Simulation summary

When the unimolecular decomposition CHBrI⁻ → Br⁻ + CHI in vacuum is calculated with ωB97M-V//ωB97X-D3(BJ) (remark: not checked against measurements; a ground state's spin is unsure), the dissociation energy at 0 K is 1.56 eV.